Simulation summary

GeSbS (Pnna) was studied in r2SCAN+SOC, where its intrinsic Seebeck coefficient at 900 K with DOS scattering equals -822 uV/K.

Within r2SCAN+SOC, SmBi2O4Cl (P4/mmm) is found to have an intrinsic Seebeck coefficient at 900 K with DOS scattering of -900 uV/K.